Computed values

When the reaction MoO2Cl2* + Al* → MoO2Cl* + AlCl* on Mo(321) precovered with 5.4 Al per nm² (1.11 nm² cell) is calculated with RPBE//rev-vdW-DF2, the energy of the transition state less that on the clean surface, both relative to the gas is 1.60 eV.